Crystal  Space group  System  Theory  Remark  Result
MnFe5Sn2Ge2  Cm  -  GGA-PBE  -  density of states within about 0.2 eV of the Fermi level 0.514 states/eV per atom; spin polarisation near the Fermi level -5.69 %; largest spin moment on one atom 2.185 μB
ordered AlP0.5As0.5  Pmn21  cell parameters taken from Ga2PAs  HSEsol  -  calculated smallest direct gap 2.310 eV
Al3B5N8  C2  -  GGA-PBE  doubtful  hole mass (harmonic mean over directions) 1.472 m_e
ordered WS0.5Se1.5  P3m1  +1.5% biaxial strain parallel to (0001), zero out-of-plane strain  PET-MAD-S 1.6+D3(BJ) (machine-learned potential)  -  energy relative to the unstrained cell 7.098 meV/atom; mean in-plane stress, positive in tension 3.667 GPa